Calculations on the (110) surface of Pb5Ga6O14 [Cmc21] (slab: large) with the study of adsorption in HSE06+D4 (starting from r²SCAN's structures) yield a HSE06-D4 adsorption energy of OH of 0.32 eV.

With r²SCAN+rVV10, we obtain for Pb$_{6}$Bi$_{3}$Nb$_{5}$Se$_{19}$ [Amm2] a net spin moment of 0.00 μ_B/atom.

With DFT-r2SCAN, we obtain for anti-Ruddlesden–Popper Ca$_{4}$As$_{2}$O (face: (0 0 1)) a proportion of the equilibrium crystal habit covered by {001} faces of 33 %.

Calculations on double perovskite Sr2CdWO6 [#14] with r²SCAN+U, scaled to measurement yield a Mn²⁺ luminescence energy from r2SCAN+U of 1.81 eV.

Calculations on the (2$\bar{1}$$\bar{1}$1) face of Sc$_{6}$Ta$_{3}$C$_{8}$ [P$\bar{3}$1m] with DFT-r2SCAN yield an electron work function of 2.96 eV.

With DFT-r2SCAN, we obtain for Ba$_{2}$Sn$_{3}$O$_{8}$ [C2/m] a net spin moment of 0.00 μ_B/atom.

With DFT-r2SCAN, we obtain for the (2$\bar{1}$$\bar{1}$6) face of Ca$_{3}$MoO$_{6}$ [R3] a surface energy of 1.04 J/m².

With r²SCAN+D4, we obtain for Sc$_{4}$Se$_{3}$SCl$_{4}$ [Pm] a V/N of 25.0 Å^3/atom.

With DFT-r2SCAN, we obtain for a dilute O solute in Sc7Ta2N7 [R3m] an enthalpy of solution of O substituting for N of -7.22 eV, an E$_{sol}$(O_N) at the solubility limit of -0.21 eV and a volume change per O atom substituting for N of -1.3 Å3.

Calculations on Ba$_{24}$PbTh$_{7}$S$_{56}$ [Amm2] with r²SCAN+rVV10 yield a D$_{calc}$ of 4.63 g/cm^3, an energy relative to the most stable decomposition products of 26 meV atom⁻¹ and an atomisation energy per atom of 5.04 eV/atom.

With DFT-r2SCAN, we obtain for the NbHfO3N (111) surface [P21, monoclinic] a surface energy of 1.41 J/m².

Calculations on the (312) surface of Sr5Cu2O8 [I4/mmm] with r²SCAN+U yield a surface energy of 1.03 J/m².

Calculations on Gd$_{2}$CrMo$_{2}$O$_{12}$ [Pba2] with DFT-r2SCAN yield a D$_{calc}$ of 4.41 g/cm^3, an energy relative to the most stable decomposition products of 9 meV atom⁻¹ and an atomisation energy per atom of 5.96 eV/atom.

Calculations on Hf$_{6}$Pb$_{3}$C$_{4}$ [P$\bar{6}$m2] with DFT-r2SCAN yield a D$_{calc}$ of 12.60 g/cm^3, an energy relative to the most stable decomposition products of 32 meV atom⁻¹, an atomisation energy per atom of 6.71 eV/atom and an electronic DOS g(E$_{F}$) of 0.40 per eV per atom.

With DD-r²SCANH with spin-orbit coupling, we obtain for Ag$_{3}$VSe$_{4}$ [P$\bar{4}$3m] a difference between the lowest direct and fundamental band gaps (E$_{dir}$ − E$_{g}$) in DD-r2SCANH of 0.26 eV.

Calculations on SrHfN2 [P4/nmm] with DFT-HSE06 yield a calculated minimum direct band gap of 2.59 eV and a calculated band gap including spin-orbit coupling of 2.51 eV.

With r²SCAN+rVV10, we obtain for Cs$_{2}$RbPd$_{3}$In$_{5}$ [P$\bar{6}$m2] an elastic shear modulus of 6 GPa and a Young modulus of 16 GPa.

Calculations on sodium bismuth sulfide [C2/c] with r²SCAN, harmonic yield a frequency of the lowest-lying optic mode at the Brillouin-zone centre (r²SCAN, imaginary taken as negative) of 53 1/cm, a highest zone-centre mode frequency from r²SCAN, neglecting LO–TO splitting of 233 1/cm, a minimum r2SCAN phonon frequency at cell-doubling zone-boundary points (negative if imaginary) of 39 1/cm, a largest-magnitude imaginary frequency in the r2SCAN phonon spectrum (shown as negative, 0 if none) of 0 1/cm, a r²SCAN maximum phonon frequency ω$_{max}$ of 302 1/cm and a r²SCAN mean phonon frequency of 150 1/cm.

Calculations on the (111) face of Zn$_{8}$Be$_{8}$Ge$_{15}$RuN$_{32}$ [P$\bar{4}$] with DFT-r2SCAN (remark: may be polar) yield a surface energy of 2.36 J/m².

With DFT-r2SCAN, we obtain for Er$_{2}$Pt$_{9}$Ga$_{3}$ [I4/mmm] a B$_{0}$ of 197 GPa.

With DFT-r2SCAN, we obtain for TiAg$_{2}$Al$_{5}$ [P4/nmm] a net spin moment of 0.00 μ_B/atom.

Calculations on the (0001) face of Sc$_{2}$IrTe$_{6}$ [P$\bar{3}$m1] with r²SCAN+rVV10 yield an electron work function of 6.01 eV.

With DFT-r2SCAN, we obtain for AcCoSi$_{3}$ [I4mm] a V/N of 17.7 Å^3/atom.

With DFT-r2SCAN, we obtain for Cs$_{3}$Rb$_{2}$Ti$_{8}$O$_{18}$ [Pm] a V/N of 14.7 Å^3/atom.